First-principles data

CsPH [P1]; DSH; computed widest DOS gap near the Fermi level E_F 4.059 eV; computed E_gap (HOMO-LUMO) 4.059 eV
ZrS2, free-standing 2D crystal; HISS; computed widest DOS gap near the Fermi level E_F 2.553 eV; computed E_gap (HOMO-LUMO) 2.553 eV